First-principles data

The 119Sn nuclear gamma resonance (NGR) spectrum of SrSnSiO5 (#15) was studied in r²SCAN, where its isomer shift against CaSnO3 or SnO2 (Sn) equals 0.03 mm/s, its quadrupole splitting (Sn) equals 1.74 mm/s, its field gradient Vzz (Sn) equals -20.7 ×10²¹ V/m² and its field gradient's asymmetry (Sn) equals 0.28.
Within r2SCAN+rVV10 shifted to the HSE06 gap, TlReOCl4 (C2/m) is found to have a refractive index at long wavelengths of 3.06, an electronic permittivity of 9.36, a refractive index at 589 nm of 1.80, a birefringence at long wavelengths of 1.816, a birefringence at 589 nm of 1.928 and an onset of direct absorption at 1 per μm of 1.08 eV.
SrAgPuS3 (#63) was studied in r²SCAN, where its field gradient Vzz (Ag) equals 3.67 ×10²¹ V/m², its field gradient's asymmetry (Ag) equals 0.78, its field gradient Vzz (Sr) equals -2.61 ×10²¹ V/m², its field gradient's asymmetry (Sr) equals 0.67, its quadrupole coupling size (Sr) equals 19.2 MHz and its highest NQR line (Sr) equals 3.08 MHz.
Within r²SCAN, MgPd14Pt (#123) is found to have a magnetisation of 0.23 T and a spin polarisation at Fermi level of -49 %.